DFT results

When a Si dangling bond with N_3 back-bonding and an added S, near the SiO2-on-Si3N4 interface (depth in a-Si3N4 = 6.8 Å, relative to interface 1) is calculated with TASK (remark: one site in one model; a lower structure may be missing; the passivant also bonds to other atoms; the same calculation in HSE06 missed its lab check), the transition level above valence band of amorphous Si3N4 (+1/-1) is 1.79 eV and the transition level above valence band of amorphous Si3N4 (-1/-3) is 2.47 eV.
When V_N defect in the interface region of a-Al2O3 on a-Si3N4 (at a depth of 5.2 Å in amorphous Si3N4 from interface 2, 3-fold coordinated by Si) is calculated with DFT-HSE06 (remark: one site in one model; not converged with the cell's size; this method missed its lab check), the transition level above valence band of amorphous Si3N4 (-1/-3) is 2.71 eV, the transition level below conduction band of amorphous Si3N4 (-1/-3) is 1.74 eV, the transition level above valence band of amorphous Al2O3 (-1/-3) is 4.83 eV and the transition level below conduction band of amorphous Al2O3 (-1/-3) is 0.61 eV.